DFT results

Q: What does r²SCAN+rVV10 give for a rearranged form of amorphous SiO2 with OH, after replacing 0.7 OH per nm² by F (1.45 nm² cell) (remark: from a provisional projection; one patch of a glass that a learned potential made)?
A: The F-Si ICOHP (avg.), added F attached to 1 Si is -9.20 eV and the ICOBI bond index of the F–Si bonds, averaged over added F with Si coordination number 1 is 0.68.

Q: What does r²SCAN+rVV10 give for initially bare Si(100), with buckled dimers (p(2×2)), after adsorbing 10.2 F per nm² (1.18 nm² cell) (remark: a rebuilt layer, which a real surface needn't reach; from a provisional projection)?
A: The F-Si ICOHP (avg.), added F attached to 1 Si is -8.37 eV and the ICOBI bond index of the F–Si bonds, averaged over added F with Si coordination number 1 is 0.68.

Q: What does r²SCAN+rVV10 give for β-Si₃N₄(10-10) with 6.8 HF/nm² adsorbed on the bare surface (A = 1.32 nm² per surface cell) (remark: a rebuilt layer, which a real surface needn't reach; from a provisional projection)?
A: The F-Si ICOHP (avg.), added F attached to 1 Si is -8.77 eV and the ICOBI bond index of the F–Si bonds, averaged over added F with Si coordination number 1 is 0.65.